Simulation summary

HISS gives an N vacancy with added O near the interface of SiO2 on Si3N4 (model 2) (depth in a-Si3N4 = 0.0 Å, relative to interface 1) (remark: one site in one model; shallow levels aren't counted) a q(E_F = E_VBM), a-Si3N4 of 1 e and a thermodynamically stable charge state for E_F at the a-Si3N4 CBM of -1 e.